Simulation summary

Compound & Space group & System & Theory & Remark & Result \\
\hline
diamond cubic elemental silicon & Fd$\bar{3}$m & C–Sn complex (C$_\text{Si}$–Sn$_\text{Si}$), charge 0, atom: Si with 1 C at 1.98 Å and 3 Si at 2.38 to 2.41 Å, 2.0 Å from the defect & HSE06 ΔSCF on r2SCAN geometries & such values missed their lab check; one k-point can split like atoms by about 0.3 eV; the frozen core may make Si's shifts 10 to 20% too large & Si 2p XPS chemical shift relative to the defect-free host 0.62 eV \\
isolated neutral Tc–Bi atom pair & - & lowest electronic state found, unrestricted calculation & scalar-relativistic CCSD(T) & unlike r2SCAN's & net number of unpaired spins at a separation of 2.4 Å 2 \\
WBr* + H* → W* + HBr* step on the Si-terminated (112) facet of tetragonal WSi$_2$ & - & - & harmonic transition-state theory on r2SCAN+rVV10//rev-vdW-DF2 & the same calculation in rev-vdW-DF2 missed its lab check on barriers; no saddle was found on the path & 200 °C forward rate constant per site at unit coverages, log10(k/s⁻¹) -19.4; 300 °C forward rate constant per site at unit coverages, log10(k/s⁻¹) -13.5; 400 °C forward rate constant per site at unit coverages, log10(k/s⁻¹) -9.3 \\
gas-phase reaction Al(dmap)I2 → Al(CH3N(CH2)CH2CH(CH3)O)I + HI & - & dmap: 1-dimethylamino-2-propoxide & PBE0-D3(BJ) & not checked against measurements & reaction enthalpy at 298 K 281.1 kJ mol⁻¹; entropy of reaction at 298 K and 1 bar 150 J/(mol K) \\
ordered In$_{0.75}$Al$_{0.25}$As & P$\bar{4}$3m & C atom occupying an As lattice site (C$_\text{As}$), chemically ordered alloy & DD-RSH-CAM & - & nearest-neighbour C–Al distance, charge state -1 1.99 Å; off-center distance of the C dopant, charge state -1 0.05 Å \\
BaAg$_5$ & P6/mmm & (10$\bar{1}$0) surface orientation, in-plane transport direction orthogonal to [0001], no grain boundaries, purely diffuse surface scattering & r2SCAN + a Boltzmann size-effect model & not checked against measurements; its bulk resistivity comes from a calculation that missed its lab check & film resistivity ρ at t = 5 nm, T = 295 K 51.4 μΩ-cm; film resistivity ρ at t = 10 nm, T = 295 K 45.3 μΩ-cm; film resistivity ρ at t = 20 nm, T = 295 K 41.6 μΩ-cm \\
ordered Hf$_{0.5}$Zr$_{0.5}$O$_2$ & Cmmm & interstitial W (W$_\text{i}$) & r²SCAN & this charge state isn't settled & tungsten Bader net charge at a total defect charge of +4 2.38 e; tungsten Bader net charge at a total defect charge of +3 2.04 e \\
aqueous half-reaction [MnCl4(H2O)2]⁻ + e⁻ ⇌ [MnCl4]²⁻ + 2 H2O & - & - & PBE0-D3(BJ)/SMD//B3LYP-D4 with no outer waters and a literature proton hydration energy & the same calculation in ωB97M-V/SMD missed its lab check; the method's mean absolute error on like measurements is 0.38 V & standard electrode potential vs SHE 1.30 V \\
m-HfO$_2$ (010) slab in vacuum (P21/c, 6 cation layers) & - & ε$_{xx}$ = ε$_{yy}$ = +3%, clean slab & one-shot HSE06 on r2SCAN+rVV10 orbitals and geometries & not checked against measurements; the k-mesh can miss a band edge & EA (bulk band edge, mean of both faces) 3.10 eV \\
polar orthorhombic (Pca21) Hf0.5Zr0.5O2 with Ge on 6.25% of the cation sites and uncompensated vacancies on 1.56% of the O sites & - & stress-free, one quasi-random Hf15Zr15Ge2O63 cell, uniform polarization reversal with the polar and spacer layers swapping roles & r2SCAN+rVV10 & not checked against measurements; another path to the same state is lower & polarization switching barrier 81.1 meV per formula unit \\
CuAu-type In$_{0.5}$Ga$_{0.5}$As & - & In-on-As antisite (In$_\text{As}$), In and Ga in alternate (001) planes (the real alloy is mostly random), charge 0, atom: Ga with 3 As at 2.46 to 2.48 Å and 1 In at 2.53 Å, 2.5 Å from the defect & r2SCAN ΔSCF & such values missed their lab check, which had only other elements; one k-point can split like atoms by about 0.3 eV & Ga 2p XPS chemical shift relative to the defect-free host -0.53 eV; initial-state term of ΔE$_B$(Ga 2p) (defective minus perfect crystal) -0.41 eV; core-hole screening component of the gallium 2p XPS chemical shift vs. the defect-free crystal -0.12 eV \\
SiI$_3$OCH(CH$_3$)$_2$(a) → SiI$_2$OCH(CH$_3$)$_2$(a) + I(a) on the Si-terminated (111) face of TiSi$_2$, Strukturbericht C54 & - & - & RPBE//rev-vdW-DF2 & the reactant is unbound in this method, so this means little & energy barrier for the surface reaction from the adsorbed initial state 0.37 eV \\
reaction in water in which ethaneperoxoic acid oxidizes the germanium cluster model Ge(GeH$_3$)$_3$-H at its Ge–H bond & - & +3 explicit H2O, 1 M etchant, 1-step oxidation & ωB97M-V/SMD//B3LYP-D4 & this method missed its lab check; probably too high, as this functional overestimates saddles with a long O-O bond & electronic energy of the transition state relative to the separated reactants (Ge-O forms, H-O forms, Ge-H breaks and O-O breaks) 70.7 kJ/mol \\
MoSi$_2$ (moly disilicide) & I4/mmm & freestanding 0.78-nm-thick (001)-oriented thin film, 6 atomic planes, both surfaces ending in Si 1.29 Å above the adjacent Mo plane as cut & r²SCAN & - & electronic density of states at the Fermi energy, N(E$_F$) 0.289 states/(eV atom) \\
Y:ZrO$_2$ in the antipolar Pbca phase, 6.25 cation% Y, with compensating V_O on 1.56% of O sites & - & epitaxially strained to the (111) plane of the polar phase at +1% biaxial strain, in its own lowest-energy orientation, single Zr$_{30}$Y$_2$O$_{63}$ SQS & LDA & not checked against measurements & smallest of the three pseudocubic lattice parameters 5.031 Å; intermediate edge length of the pseudocubic cell 5.080 Å; longest pseudocubic lattice constant 5.234 Å \\
amorphous In-Ga-Zn-O (In:Ga:Zn = 1:3:6) & - & O atom (of a hydroxyl; neighbours Ga at 1.86 Å (which has 4 O), Zn at 1.91 Å (4 O); H at 1.005 Å; 1.0 Å from the defect) at interstitial H (charge +1; as a hydroxyl; nearest metals Zn at 2.4 Å, Ga at 2.5 Å, Zn at 2.6 Å, Zn at 2.8 Å and Zn at 2.9 Å), broadened by 1 eV, energy scale aligned to the experimental peak of ZnO & r2SCAN with a full core hole & not checked against measurements; a learned potential made the glass & O K-edge absorption intensity at the top of peak 1 of 3 (as a cross section) 0.87 Mb; σ$_{peak}$ (O K-edge, 2nd of 3 peaks) 1.60 Mb; O K-edge XANES intensity at the top of peak 3 of 3 (as a cross section) 0.45 Mb \\